Simulation summary

beta-gallium oxide [C2/m, #12], Al atom occupying a Ga lattice site complexed with a Li atom occupying a Ga lattice site (Al_Ga–Li_Ga), charge -1, spin 1/2, on the Ga site with 4 O at a mean 1.84 Å and the Ga site with 6 O at a mean 2.00 Å, about C1 symmetry, nucleus: Ga with 6 O at 1.84 to 2.15 Å, 4.28 Å from the atom with the most spin by PBEsol on HSE06 geometries (remark: the isotropic part lacks core polarization) => isotropic hyperfine parameter a(⁶⁹Ga) -14.8 MHz, axial hyperfine coupling constant b of ⁶⁹Ga (with A∥ = a + 2b) 0.29 MHz
wurtzite gallium nitride [P6_3mc, #186], Mn atom occupying a Ga lattice site complexed with a Zn atom occupying a Ga lattice site (Mn_Ga–Zn_Ga), charge +1, spin 1, about Cs symmetry, nucleus: Ga with 4 N at 1.92 to 2.03 Å, 3.2 Å from the atom with the most spin, mean of 2 alike by r²SCAN on HSE06 geometries (remark: the isotropic part lacks core polarization; in a test radical the isotropic part was over 25% off the all-electron value) => isotropic hyperfine parameter a(⁶⁹Ga) 27.0 MHz, axial hyperfine coupling constant b of ⁶⁹Ga (with A∥ = a + 2b) 2.22 MHz
ZB gallium arsenide, Be atom occupying a Ga lattice site complexed with an As vacancy defect (Be_Ga–Vac_As), charge -1, spin 1/2, about Cs symmetry, nucleus: Ga with 4 As at 2.45 to 2.46 Å, 4.14 Å from the atom with the most spin by DD-PBE0 on HSE06 geometries (remark: this charge is never the stable one; the isotropic part lacks core polarization) => isotropic hyperfine parameter a(⁶⁹Ga) 130 MHz, axial hyperfine coupling constant b of ⁶⁹Ga (with A∥ = a + 2b) 5.41 MHz
3C-gallium phosphide, Mg atom occupying a Ga lattice site complexed with H in an interstitial position (Mg_Ga–H_i), charge -1, spin 1/2, about Cs symmetry, nucleus: Ga with 4 P at 2.35 to 2.36 Å, 3.87 Å from the atom with the most spin by r²SCAN on HSE06 geometries (remark: this charge is never the stable one; the isotropic part lacks core polarization; in a test radical the isotropic part was over 25% off the all-electron value) => isotropic hyperfine parameter a(⁶⁹Ga) 127 MHz, axial hyperfine coupling constant b of ⁶⁹Ga (with A∥ = a + 2b) 5.31 MHz